r2SCAN meta-GGA run on Be4FeSi (F-43m, cubic), Mn_Fe, 1-in-8 replacement finished: substitution energy = 0.43 eV
HSE06 hybrid DFT run on In8N3P2As3 (Pm), Se substituting for P (site 2 of 2), 1 in 4 (remark: doubtful: it includes the strain energy of another functional's geometry) finished: substitution energy = -1.01 eV
DFT-LDA run on ordered InP0.75Sb0.25 (Amm2, orthorhombic), Te_Sb, 1-in-4 replacement (remark: doubtful: it includes the strain energy of another functional's geometry) finished: substitution energy = 0.17 eV
HSE06 hybrid DFT run on Ti10Ge7 (P-31m, trigonal), Mn_Ti (site 2 of 3), 1-in-20 replacement finished: substitution energy = 1.05 eV
HSE06 hybrid DFT run on La3GeSe2 (C2/m), Si substituting for Ge, 1 in 5 finished: substitution energy = 0.41 eV
GGA-PBEsol run on AlVO4 (Pnc2, orthorhombic), N_O (next to 2 Al and 1 V), 1-in-16 replacement finished: substitution energy = 4.78 eV
PET-OMat-S (machine-learned potential) run on ordered Sr0.75Ca0.25Al2 (Cm, monoclinic), Zr_Sr (next to 12 Al, 1 Ca and 3 Sr), 1-in-9 replacement finished: substitution energy = 0.19 eV
GGA-PBEsol run on V7Al (R-3m, rhombohedral), Ga_Al, 1-in-4 replacement finished: substitution energy = -0.17 eV
GGA-PBEsol run on V2MoMn (P4/mmm, tetragonal), Cu_Mn, 1-in-8 replacement finished: substitution energy = 1.12 eV
r2SCAN meta-GGA run on ordered In0.6Ga0.4As0.4Sb0.6 (C2, monoclinic), Ge_As (next to 4 In), 1-in-6 replacement finished: substitution energy = 1.14 eV
HSE06 hybrid DFT run on TaMnCoGa (F-43m, cubic), Ru_Co, 1-in-8 replacement (remark: doubtful: it includes the strain energy of another functional's geometry) finished: substitution energy = -0.38 eV
DFT-LDA run on NbS2, V substituting for Nb in a sheet, 1 in 12 (remark: doubtful: it includes the strain energy of another functional's geometry) finished: substitution energy = 0.55 eV
vdW-DF3-opt1 run on ZrIrRhIn (I-4m2), Cu substituting for Ir, 1 in 8 (remark: doubtful: it includes the strain energy of another functional's geometry) finished: substitution energy = 1.34 eV
r2SCAN meta-GGA run on Nb6C3N (R3, rhombohedral), B_C (site 1 of 3), 1-in-12 replacement finished: substitution energy = 0.51 eV
HSE06 hybrid DFT run on ScFeCo2C (P4/mmm, tetragonal), Al_Co, 1-in-12 replacement (remark: doubtful: it includes the strain energy of another functional's geometry) finished: substitution energy = 0.18 eV
GGA-PBEsol run on SrZn2Al6 (P4/mmm), Ba substituting for Sr, 1 in 4 finished: substitution energy = 0.27 eV